Computed values

clean InAs(110), reaction GeH4(g) → GeH3* + H* (dissociative adsorption; GeH3 goes to the In atom and H to the As atom) at two bonded surface atoms (bare In and bare As), 1.57 nm² cell | r²SCAN+rVV10 | d(Ge–In) at the TS (bond formed) 2.83 Å | d(H–As) at the TS (bond formed) 1.88 Å | transition-state interatomic distance of the Ge–H bond broken in the reaction 1.96 Å | lower bound on the imaginary frequency of the transition state 849 cm^-1